compound	space group	case	expt.	theory	result
Mg2NF	I41/amd	-	-	hybrid DFT (HSE06)	BTE-calculated κ_latt in the direction of easiest heat flow at room temperature (DFT-HSE06) 16.67 W/m-K
Cs2HgSe2	I4/mmm	-	-	hybrid DFT (HSE06)	BTE-calculated κ_latt in the direction of easiest heat flow at room temperature (DFT-HSE06) 0.67 W/m-K
Ga2Cu3Ba	#65	-	-	DFT (r2SCAN)	theoretical density 7.12 g/cm^3; energy above the convex hull of competing phases 136 meV atom⁻¹; cohesion energy 3.38 eV/atom; density of states at the Fermi level 0.44 per eV per atom
InNa3Rb2O4	#58	-	-	the Bethe-Salpeter equation for an X-ray absorption spectrum (on r2SCAN's bands)	BSE-calculated cross-section σ at the first peak of the oxygen K-edge NEXAFS spectrum 0.91 Mb
2H-TaSe2	P63/mmc	-	density 8.669 g/cm³ (2H)	optB86b-vdW	theoretical density 8.43 g/cm^3; energy above the convex hull of competing phases 5 meV atom⁻¹; density of states at the Fermi level 0.93 per eV per atom
NbNi2Al5	I4/mmm	(101) surface, no spin	-	r2SCAN+rVV10	E_vac − EF 4.57 eV
orthorhombic BaGeO3	-	-	-	DFT (r2SCAN)	magnetic moment per atom 0.00 μ_B/atom
AlHg2CuTe4	#31	-	-	r2SCAN+rVV10	LTC in the direction of easiest heat flow at room temperature from the phonon Boltzmann equation at the r2SCAN level 1.38 W/m-K